Si4O5N2 on Si(001), O atom (bonded to 2 Si at 1.61 to 1.62 Å with an angle of 161°; 2.6 Å from the defect's centre; 1.2 Å into the amorphous Si4O5N2 from the interface) at interstitial O (charge 0; 0.9 Å into the Si from the interface) in a stack
functional: r2SCAN ΔSCF on HSE06 geometries
remark: atoms' shifts narrowly missed their lab check; one small model of the interface
O 1s CLS vs. mean BE inside defect-free a-Si4O5N2: -0.44 eV

a-Al2O3 with a surface OH coverage of 7.2 per nm², reaction [CH3O3S]* + MoO2Cl2 → Cl* + [CH3O3S]MoO2Cl at a full inhibitor layer of methanesulfonic acid (bound by MeSO3H + OH* → CH3SO3* + H2O; 3.6 per nm²), 1.11 nm² cell
functional: ωB97M-V//r2SCAN+rVV10
remark: not checked against measurements; from a constrained structure, not a true saddle; one patch of a glass that a learned potential made; the slab has a lower form; the true top may be higher
transition-state energy relative to the separated reactants: 0.03 eV
activation barrier relative to the adsorbed state: 1.01 eV

isolated neutral As–Rb atom pair, lowest electronic state found, classical scattering by the repulsive part of the potential, by centre-of-mass energy
functional: scalar-relativistic ωB97M-V
remark: not checked against measurements
cross section for momentum transfer at an energy of 100 eV: 4.53 Å²
cross section for momentum transfer at an energy of 300 eV: 2.72 Å²
cross section for momentum transfer at an energy of 1000 eV: 1.45 Å²
cross section for momentum transfer at an energy of 3000 eV: 0.761 Å²

polar orthorhombic (Pca21) HfO2 with Se on 6.25% of the anion sites, stress-free, Hf32O60Se4 cell, uniform polarization reversal with oxygen crossing the cation planes, through Pbcm
functional: r2SCAN+rVV10
cell volume per cation at the saddle point: 34.33 Å^3
calculated Eg (at the transition state): 2.48 eV

gas-phase dissociation Ru(cod)(CO)3⁺ → Ru(CO)3 + cod⁺, cod: 1,5-cyclooctadiene
functional: ωB97M-V//ωB97X-D3(BJ)
remark: not checked against measurements
0 K dissociation energy: 4.44 eV

unimolecular decomposition of WH5(g) to WH4(g) and H(g)
functional: B2GP-PLYP-D3(BJ)//ωB97X-D3(BJ)
remark: not checked against measurements
ΔE_diss(0 K): 2.29 eV

amorphous InGaZnO4 of low density (5.24 g/cm³), O atom (bonded to 1 In and 2 Ga; 3.34 Å from the defect) at interstitial H (charge +1; as a hydroxyl; nearest metals Ga at 2.5 Å, Ga at 2.6 Å, Zn at 2.6 Å, In at 2.7 Å and Ga at 2.9 Å)
functional: r2SCAN
remark: not checked against measurements; a learned potential made the glass; without the cell's charged background, about 0.2 eV higher per unit of positive charge; with the core hole its sign may differ
initial-state O 1s core-level shift (CLS) from the mean O binding energy in the defect-free film: 0.28 eV
initial-state ΔBE(O 1s) vs. the same atom without the defect: 0.31 eV

β-gallium(III) oxide (C2/m, No. 12), Ni interstitial
functional: r2SCAN
shortest Ni–O separation, defect charge +4: 1.84 Å
shortest Ni–O separation, defect charge +3: 1.84 Å
shortest Ni–O separation, defect charge +2: 1.90 Å
shortest Ni–O separation, defect charge +1: 1.82 Å
shortest Ni–O separation, defect charge 0: 1.80 Å

Cl-passivated Si(100)-2×1 with each dimer atom bonded to one Cl, reaction PCl3 → PCl2* + Cl* (opening one of the surface's Si-Si bonds), 1.18 nm² cell
functional: optB88-vdW//r2SCAN+rVV10
remark: not checked against measurements
energy change of reaction from isolated reactants to adsorbed products: 0.96 eV

SiFN(CH3)2 adsorbate on NbSi2(10-12), Si-terminated
functional: rev-vdW-DF2
smallest bond length between N of the adsorbate and Si of the surface: 1.95 Å
minimum Si-Si bond length between adsorbate and surface: 2.50 Å
smallest bond length between Si of the adsorbate and Nb of the surface: 2.61 Å
longest C-N bond length in the adsorbate: 1.49 Å
nitrogen–silicon bond length in the adsorbate: 1.92 Å
silicon–fluorine bond length in the adsorbate: 1.64 Å

c-[C(CH2)CHCHCHCH]* + O* → c-[C(CH)CHCHCHCH]* + OH* on Ir(211)
functional: optB88-vdW//rev-vdW-DF2
remark: the same calculation in rev-vdW-DF2 missed its lab check
barrier height from the separately adsorbed reactants: 1.73 eV

amorphous In-Ga-Zn oxide (In:Ga:Zn = 2:1:1), O atom (bonded to 1 Ga and 3 Zn; 3.74 Å from the defect) at an O vacancy holding one H (charge -1; as H on metal; the missing O was bonded to 1 In, 1 Ga and 1 Zn; nearest metals Zn at 1.9 Å, In at 2.2 Å, Ga at 2.4 Å, Ga at 3.0 Å and Ga at 3.4 Å)
functional: LAK on r2SCAN geometries
remark: such values missed their lab check; a learned potential made the glass; metals trap two of the electrons, and in HSE06 such forms are almost never as stable as charge +1; includes a lasting rearrangement of the glass
C_Q (e²qQ/h) of ¹⁷O: 3.89 MHz

CCC* → C2* + C* on Si-terminated IrSi(011) (b < a < c setting)
functional: rev-vdW-DF2
remark: this method missed its lab check
transition-state energy relative to the adsorbed reactant: 1.75 eV

180° domain wall on the (10-10) plane in wurtzite BeO, the zigzag inversion boundary IDB*, at -2% biaxial strain across the polar axis
functional: r2SCAN
remark: not checked against measurements
domain-wall energy: 233.9 mJ/m²
activation energy per unit area for moving the entire domain wall one step: 572.2 mJ/m²
difference in polarization between the domains on either side of the wall: 260.1 μC/cm²

gas-phase dissociative electron attachment e⁻ + SeMe(vinyl) → SeMe⁻ + C2H3
functional: CCSD(T)//ωB97X-D3(BJ)
remark: not checked against measurements
thermochemical reaction threshold ΔE(0 K): 1.39 eV

reaction HCl* → Cl* + H* on Si-terminated TiSi(210) (axes b < c < a)
functional: optB88-vdW//rev-vdW-DF2
remark: not checked against measurements
reaction energy E_rxn, non-interacting separate adsorbates: -1.28 eV